* amorphous In-Ga mixed oxide with a molar In-to-Ga ratio of 3:1, O atom (bonded to 1 In and 2 Ga at 1.86 to 2.14 Å), melt-quench model no. 1, without defects: LAK on r2SCAN geometries (remark: such values missed their lab check; a learned potential made the glass) ¹⁷O quadrupole coupling constant (C_Q) 4.21 MHz
* amorphous InGaZnO₄, O atom (bonded to 1 In, 1 Ga and 2 Zn; 3.32 Å from the defect) at interstitial H (charge -1; as a hydroxyl; nearest metals Zn at 2.4 Å, Ga at 2.4 Å, Zn at 2.5 Å, In at 2.7 Å and In at 2.8 Å): r2SCAN (remark: such values missed their lab check; a learned potential made the glass; metals trap two of the electrons, and in HSE06 such forms are almost never as stable as charge +1) ¹⁷O quadrupole coupling constant (C_Q) 2.29 MHz, EFG asymmetry parameter η 0.31